DFT results

Within HSE06, SrCaPt6Ga4 (P6/mmm) (remark: doubtful) is found to have a density of states within about 0.4 eV of the Fermi energy of 0.185 states/eV per atom.
Rh₇Ag (Fm3̄m, no. 225) ((001) in-plane biaxial strain of +2.4%) was studied in r2SCAN+rVV10, where its density of states within about 0.2 eV of the Fermi energy equals 1.481 states/eV per atom, its strain energy equals 16.45 meV/atom and its average of the two in-plane principal stresses (tension taken as positive) equals 7.567 GPa.
CoPtCu₂Al₄ (P4mm, no. 99) was studied in PBEsol+SOC, where its magnetic moment per atom equals 0.05 μB per atom.
Pb₃Hg₂ZnTe₆ (Cm, no. 8) was studied in LDA (remark: doubtful: it includes the strain energy of another functional's geometry), where its formation energy from the elements equals -0.12 eV per atom.
C6H3I3 (P212121) was studied in r2SCAN+D3(BJ), where its lowest zone-center optical phonon frequency (negative if imaginary) equals 17.61 cm⁻¹.
Within SCAN+rVV10, TlNiGaF₆ (P312, no. 149) is found to have a highest spin moment of any atom of 1.761 μB.
Within PBEsol, Zn8Sn (I4/mmm) (remark: without LO-TO splitting) is found to have a highest optical phonon frequency at Γ of 169 cm⁻¹.
HfTa2Ir3Zn6 (Cmm2) was studied in PBEsol, where its incompressibility equals 156 GPa.